Calculated properties

| Crystal | Case | Theory | Remark | Result |
|---|---|---|---|---|
| AlH(CH3)2* dissociation to Al(CH3)2* and H* on the Al/Ni-terminated NiAl(110) surface at a preadsorbed CH3 coverage of 5.3 nm⁻² | lateral cell area: 0.94 nm² | optB88-vdW//rev-vdW-DF2 | the same calculation in rev-vdW-DF2 missed its lab check on clean surfaces' barriers | activation energy from the adsorbed reactant 0.26 eV; activation barrier for the back reaction starting from separately adsorbed products 0.26 eV; transition-state energy relative to the gas-phase reactant -1.68 eV; transition-state destabilisation relative to the clean surface, both energies referenced to the gas (positive = less stable) -0.04 eV |
| Cl elimination from adsorbed IrCl3 to adsorbed IrCl2 on Si-terminated IrSi(011) (lattice axes b < a < c) carrying 19.1 Ir/nm² | lateral cell area: 1.57 nm² | r2SCAN+rVV10//rev-vdW-DF2 | the same calculation in rev-vdW-DF2 missed its lab check on clean surfaces' barriers; the surface itself rearranges; an adsorbed state may be short-lived; it may split as it lands | activation energy from the adsorbed reactant 0.03 eV |